DFT results

MgO (Fm-3m), Na on Mg's site next to Ti on Mg's site, charge 0, spin 1/2, about Cs symmetry; PBEsol on HSE06 geometries; combined contribution of all magnesium atoms to the net spin magnetisation: 0.02 electrons; combined contribution of all sodium atoms to the net spin magnetisation: 0.00 electrons; combined contribution of all oxygen atoms to the net spin magnetisation: 0.12 electrons; combined contribution of all titanium atoms to the net spin magnetisation: 0.85 electrons